ZnCd2Hg3S3Te3 in Cm, #8
functional: r²SCAN
shortest center-to-vertex distance in the Te coordination polyhedron: 2.615 Å
distance from Te to its farthest first-shell neighbor: 2.829 Å

HgZnGaAs2 in P2/m, #10
functional: PET-MAD-S 1.6 (machine-learned potential)
mean atomic volume: 21.1 Å³ per atom